{"formula": "amorphous GeSe", "case": "one H2O molecule", "xc": "transition-state theory on PBE0-D3(BJ) on r2SCAN+rVV10 geometries", "remark": "not checked against measurements; a learned potential made the glass; may hold only below about 10^4 Pa; uncertain by an order of magnitude or more; a real film may be far more permeable; in some cells a lower path may be missing, or what the saddle joins is unconfirmed, or the barrier is only a lower bound for its path", "dilute-gas permeability at 25 °C (log10 of the value in mol/(m s Pa), median of 5 cells)": -28.4}
{"formula": "amorphous Si4O5N2", "case": "one H2O molecule, at one cell's bottleneck, in a ring of 7 Si, 3 N and 4 O atoms, centred 2.07 Å from the nearest atom of the undisturbed glass, closest contact H to O 1.73 Å", "xc": "transition-state theory on r2SCAN+rVV10", "remark": "not checked against measurements; a learned potential made the glass; may hold only below about 10^2 Pa; for the intact gas, which may also react with the glass; a lower path may be missing; uncertain by an order of magnitude or more; a real film may be far more permeable", "log10 P at 25 °C for that cell (dilute-gas permeability P in mol/(m·s·Pa))": -33.3}
{"formula": "TiSi2O6 (amorphous)", "case": "one Xe atom", "xc": "transition-state theory on PBE0-D3(BJ) on r2SCAN+rVV10 geometries", "remark": "not checked against measurements; a learned potential made the glass; uncertain by an order of magnitude or more; a real film may be far more permeable", "dilute-gas permeability at 25 °C (log10 of the value in mol/(m s Pa), median of 5 cells)": -60.2, "dilute-gas permeability at 200 °C (log10 of the value in mol/(m s Pa), median of 5 cells)": -43.4, "dilute-gas permeability at 400 °C (log10 of the value in mol/(m s Pa), median of 5 cells)": -34.8, "dilute-gas permeability at 900 °C (log10 of the value in mol/(m s Pa), median of 5 cells)": -26.2}
{"formula": "GeO2 (amorphous)", "case": "one He atom, at one cell's bottleneck, in a ring of 8 Ge and 8 O atoms, centred 2.24 Å from the nearest atom of the undisturbed glass, closest contact He to O 2.38 Å", "xc": "transition-state theory on r2SCAN+rVV10", "remark": "not checked against measurements; a learned potential made the glass; uncertain by an order of magnitude or more; a real film may be far more permeable", "log10 P at 25 °C for that cell (dilute-gas permeability P in mol/(m·s·Pa))": -16.1, "log10 P at 200 °C for that cell (dilute-gas permeability P in mol/(m·s·Pa))": -15.0, "log10 P at 400 °C for that cell (dilute-gas permeability P in mol/(m·s·Pa))": -14.4}
{"formula": "amorphous GeS2", "case": "one Cl2 molecule", "xc": "transition-state theory on r2SCAN on r2SCAN+rVV10 geometries", "remark": "not checked against measurements; a learned potential made the glass; may hold only below about 10^3 Pa; for the intact gas, which may also react with the glass; uncertain by an order of magnitude or more; a real film may be far more permeable; in some cells the gas reacts beyond the saddle, or the barrier is only a lower bound for its path, or one of the path's saddles is unconfirmed, so the barrier may be too low", "dilute-gas permeability at 25 °C (log10 of the value in mol/(m s Pa), median of 5 cells)": -34.1}
{"formula": "HfAl2O5 (amorphous)", "case": "one Ne atom, at one cell's bottleneck, in a ring of 2 Al, 2 Hf and 4 O atoms, centred 1.65 Å from the nearest atom of the undisturbed glass, closest contact Ne to Al 2.11 Å", "xc": "transition-state theory on r2SCAN+rVV10", "remark": "not checked against measurements; a learned potential made the glass; bonds of the glass change; uncertain by an order of magnitude or more; a real film may be far more permeable", "log10 P at 25 °C for that cell (dilute-gas permeability P in mol/(m·s·Pa))": -62.3, "log10 P at 200 °C for that cell (dilute-gas permeability P in mol/(m·s·Pa))": -44.5, "log10 P at 400 °C for that cell (dilute-gas permeability P in mol/(m·s·Pa))": -35.5}
{"formula": "a-SiO_x with x = 1.75 (simulation cell: Si40O70)", "case": "one He atom, at one cell's bottleneck, in a ring of 7 Si and 6 O atoms, centred 2.45 Å from the nearest atom of the undisturbed glass, closest contact He to O 2.52 Å", "xc": "transition-state theory on r2SCAN+rVV10", "remark": "not checked against measurements; the glass is a bond-switching model; uncertain by an order of magnitude or more; a real film may be far more permeable", "log10 P at 25 °C for that cell (dilute-gas permeability P in mol/(m·s·Pa))": -14.2, "log10 P at 200 °C for that cell (dilute-gas permeability P in mol/(m·s·Pa))": -13.7, "log10 P at 400 °C for that cell (dilute-gas permeability P in mol/(m·s·Pa))": -13.5, "log10 P at 900 °C for that cell (dilute-gas permeability P in mol/(m·s·Pa))": -13.2}
{"formula": "Ga2O3 (amorphous)", "case": "one triplet O2 molecule", "xc": "transition-state theory on r2SCAN+rVV10", "remark": "not checked against measurements; a learned potential made the glass; the search can miss sites where the gas takes an electron or reacts; uncertain by an order of magnitude or more; a real film may be far more permeable; in some cells the gas only turns or shifts at the saddle, or the gas is partly an ion, which semilocal DFT favours, or some of the gas's spin passes to the glass, or the barrier is only a lower bound for its path, or a lower path may be missing", "dilute-gas permeability at 25 °C (log10 of the value in mol/(m s Pa), median of 5 cells)": -68.0, "dilute-gas permeability at 200 °C (log10 of the value in mol/(m s Pa), median of 5 cells)": -48.8, "dilute-gas permeability at 400 °C (log10 of the value in mol/(m s Pa), median of 5 cells)": -39.0}
{"formula": "As2Se3 (amorphous)", "case": "one NO molecule", "xc": "transition-state theory on r2SCAN on r2SCAN+rVV10 geometries", "remark": "not checked against measurements; a learned potential made the glass; the search can miss sites where the gas takes an electron or reacts; uncertain by an order of magnitude or more; a real film may be far more permeable; in some cells a lower path may be missing, or what the saddle joins is unconfirmed, or the gas is partly an ion, which semilocal DFT favours, or the gas only turns or shifts at the saddle, or the barrier is only a lower bound for its path", "dilute-gas permeability at 25 °C (log10 of the value in mol/(m s Pa), median of 5 cells)": -28.1, "dilute-gas permeability at 200 °C (log10 of the value in mol/(m s Pa), median of 5 cells)": -23.5, "dilute-gas permeability at 400 °C (log10 of the value in mol/(m s Pa), median of 5 cells)": -21.1}